Simulation summary

1. ScHfCu2 [#123], -0.5% [100] uniaxial strain: MACE-MPA-0 (machine-learned potential) (remark: without LO-TO splitting) highest Γ-point phonon frequency 163 cm^-1
2. HfNbC2 [P4/mmm]: PBEsol (remark: without LO-TO splitting) highest Γ-point phonon frequency 627 cm^-1